Calculated properties

GaB2NP2 (space group P3m1) | LDA | hole mass (harmonic mean over directions): 0.383 m_e
LaAlTa2O8 (space group P2/m) | PBEsol | hole mass (harmonic mean over directions): 2.279 m_e | shear modulus (Hill average): 78.07 GPa | Young's modulus (Hill average): 204.4 GPa | Poisson's ratio (Hill average): 0.309 | longitudinal speed of sound in a polycrystal: 6.173 km/s
ScAlTa2O8 (space group P2/m) | PBEsol | hole mass (harmonic mean over directions): 1.858 m_e | shear modulus (Hill average): 107.6 GPa | Young's modulus (Hill average): 276.6 GPa | Poisson's ratio (Hill average): 0.285 | longitudinal speed of sound in a polycrystal: 7.143 km/s
Sr2In2O5 (space group P4/mmm) | r2SCAN (remark: doubtful) | hole mass (harmonic mean over directions): 0.826 m_e
ordered AlP0.8As0.2 (space group I-4) | PBEsol | hole mass (harmonic mean over directions): 0.323 m_e | shear modulus (Hill average): 44.20 GPa | Young's modulus (Hill average): 112.8 GPa | elastic constant C11: 133.6 GPa | elastic constant C12: 54.01 GPa
NaTlS (space group P3m1) | WC | hole mass (harmonic mean over directions): 0.782 m_e
ordered Cs0.5Rb0.5Se (space group Pmc21) | optB88-vdW | hole mass (harmonic mean over directions): 0.876 m_e
Sn2ZnO2Cl2 (space group C2/m) | r²SCAN+rVV10 | hole mass (harmonic mean over directions): 0.836 m_e
Al6PAs5 (space group C222) | r2SCAN | hole mass (harmonic mean over directions): 0.282 m_e
Sc2In2YN5 (space group R3m) | vdW-DF-cx | hole mass (harmonic mean over directions): 0.420 m_e
KRbCaZn2Se4 (space group Cm) | PBEsol (remark: doubtful) | hole mass (harmonic mean over directions): 0.723 m_e
HIrS2 (space group P3m1) | PBEsol | hole mass (harmonic mean over directions): 0.770 m_e | shear modulus (Hill average): 23.63 GPa | Young's modulus (Hill average): 61.15 GPa | elastic constant C11: 208.8 GPa | elastic constant C12: 70.92 GPa
Cs2BrClF4 (space group P2/m) | LDA | hole mass (harmonic mean over directions): 2.821 m_e | energy of mixing from CsClF2 and CsBrF2 in the Pnnm structure: 1.271 meV/atom
BaLaAgS3 (space group Cmcm) | PBEsol | hole mass (harmonic mean over directions): 0.574 m_e | shear modulus (Hill average): 14.34 GPa | Young's modulus (Hill average): 39.25 GPa | Poisson's ratio (Hill average): 0.369 | longitudinal speed of sound in a polycrystal: 3.612 km/s
LiMgP (space group R-3m) | TASK | hole mass (harmonic mean over directions): 0.658 m_e
SrBaO4 (space group C2/m) | PBEsol+D3(BJ) | hole mass (harmonic mean over directions): 2.936 m_e
Ca2AgAlS4 (space group I-42m) | r2SCAN | hole mass (harmonic mean over directions): 1.846 m_e | highest zone-centre vibration of the computed cell: 415.0 cm⁻¹
Zn3CdSb8 (space group P1) | r2SCAN | hole mass (harmonic mean over directions): 0.398 m_e | highest zone-centre vibration of the computed cell: 201.6 cm⁻¹ | energy of mixing from ZnSb2 and CdSb2 in the Pna21 structure: 5.804 meV/atom
KLaSe2 (space group P63/mmc) | WC | hole mass (harmonic mean over directions): 1.142 m_e
Sn2PtS3Se3 (space group Cm) | rVV10 | hole mass (harmonic mean over directions): 0.379 m_e | shear modulus (Hill average): 22.08 GPa | Young's modulus (Hill average): 55.90 GPa | Poisson's ratio (Hill average): 0.266
RbTl3Si2Se6 (space group P1) | PBEsol | hole mass (harmonic mean over directions): 0.930 m_e | shear modulus (Hill average): 7.37 GPa | Young's modulus (Hill average): 19.19 GPa | highest zone-centre vibration of the computed cell: 449.4 cm⁻¹ | energy of mixing from Tl2SiSe3 and Rb2SiSe3 in the P-1 structure: -4.944 meV/atom | Poisson's ratio (Hill average): 0.301
Ga2AlTe3 (space group C2/m) | MVS | hole mass (harmonic mean over directions): 0.665 m_e
Sr2Lu2Cu2Se3S3 (space group Cm) | HSE03 | hole mass (harmonic mean over directions): 0.533 m_e | shear modulus (Hill average): 28.19 GPa | Young's modulus (Hill average): 72.19 GPa | highest zone-centre vibration of the computed cell: 279.7 cm⁻¹ | energy of mixing from SrLuCuSe3 and SrLuCuS3 in the Cmcm structure: 3.479 meV/atom | Poisson's ratio (Hill average): 0.280
Ag2Ga2SeSTe2 (space group P1) | r2SCAN | hole mass (harmonic mean over directions): 0.235 m_e